First-principles data

Formula	Symmetry	Case	Theory	Remark	Result
tetragonal CaCu2Sn2	I4/mmm, No. 139	-	revTPSS	doubtful: it includes the strain energy of another functional's geometry	enthalpy of formation -0.29 eV/atom
SrRhPdO6	P312	-	PET-OMat-S (machine-learned potential)	-	V/N 14.2 Å³ per atom
triclinic C10H24Cu2N4O8	P-1, No. 2	at 0.5 GPa	rVV10	not the ground state	lowest zone-center optical phonon frequency (negative if imaginary) 61.66 cm-1
rhombohedral MgCd2Hg2S5	R3m, No. 160	at 8 GPa	revTPSS	-	electron effective mass m* 0.10 m0